Computed values

- MgO, V_{O}–Ti_{Mg} complex, charge 0, spin 1, about C4v symmetry, nucleus: Mg with 5 O at 2.09 to 2.11 Å, 4.08 Å from the atom with the most spin: PBEsol on HSE06 geometries e²qQ/h for ²⁵Mg 2.21 MHz, spin-up minus spin-down electron count in the atom's Voronoi cell -0.025 electrons